Calculated properties

| Crystal | Symmetry | Case | Functional | Theoretical maximum gap around the Fermi energy [eV] | Theoretical gap between the highest occupied and lowest unoccupied levels [eV] |
|---|---|---|---|---|---|
| Pb5SeTe4 | R-3m | Al substituting for Pb (site 1 of 3), 6.67% Al | PBEsol | 0.513 | 0.000 |
| Al4P3As | Cm | neutral As-on-Al antisite (site 1 of 4), 48-atom cell | r2SCAN | 0.873 | 0.563 |